compound; case; theory; result
Hf0.5Zr0.5O2:Si (polar orthorhombic, Pca2_1) with Si on 6.25% of cation sites and 1.56% of O sites vacant, the vacancies uncompensated; stress-free, one quasi-random Hf15Zr15Si2O63 cell; r²SCAN+rVV10; "Z*(Si), mean 3.58 e; Z*(Hf), mean 5.26 e; Z*(Zr), mean 5.25 e; Z*(O), mean -2.62 e"
HfO2:Si (polar orthorhombic, Pca2_1) with Si on 3.12% of cation sites and 3.12% of O sites vacant, the vacancies uncompensated; stress-free, one quasi-random Hf31SiO62 cell; r²SCAN+rVV10; "Z*(Si), mean 4.37 e; Z*(Hf), mean 5.10 e; Z*(O), mean -2.62 e"
m-phase HfO2 (P21/c) with a silicon content of 3.12% of all cations; stress-free, one quasi-random Hf31SiO64 cell; r²SCAN+rVV10; "Z*(Si), mean 4.33 e; Z*(Hf), mean 5.12 e; Z*(O), mean -2.55 e"
polar orthorhombic (Pca21) ZrO2 with Si on 6.25% of the cation sites, with the dopants filling adjacent cation planes in turn, normal to the polar phase's b axis; stress-free, Zr30Si2O64 cell; r²SCAN+rVV10; "Z*(Si), mean 4.21 e; Z*(Zr), mean 5.36 e; Z*(O), mean -2.64 e"